| Compound | Symmetry | Method | Remark | Result |
|---|---|---|---|---|
| Mg4IrGa | I4/mcm | r²SCAN | - | plasma frequency 5.05 eV; root mean square (RMS) electron velocity on the Fermi surface 7.24 ×10⁵ m/s; ρλ 14.9 ×10⁻¹⁶ Ω m²; lowest Drude plasma frequency 4.96 eV; ωp,max 5.23 eV; ρλ along the most favorable axis 13.9 ×10⁻¹⁶ Ω m² |
| V3W3Al2 | R32 | r²SCAN | metallic, and in good metals electrons carry most of the heat | bulk modulus divided by modulus of rigidity 2.26; longitudinal acoustic velocity 5.63 km s⁻¹; shear-wave speed cs 2.97 km s⁻¹; vm 3.32 km s⁻¹; Debye temperature TD 405 K; minimum lattice contribution to the thermal conductivity 1.1 W/(m K) |